1. Ru4Ni5Pt intermetallic [Amm2]: PET-OMat-S (machine-learned potential) B_0 235 GPa
2. TiFe6Ge4Si2 [P6/mmm]: LDA (remark: doubtful: it includes the strain energy of another functional's geometry) formation enthalpy -0.41 eV per atom
3. Cu4ZnSn intermetallic [P-1]: r²SCAN volume 13.7 Å³ per atom
4. Ag4Tl4S6TeSe [P1], +1.2% uniaxial strain along [001]: PBEsol cell parameter a 7.219 angstrom, b 7.252 angstrom, c-axis length 8.521 angstrom, crystallographic density D_x 6.482 g/cc, nearest-neighbor distance averaged over all atoms 2.534 angstrom, shortest center-to-vertex distance in the Se coordination polyhedron 2.627 angstrom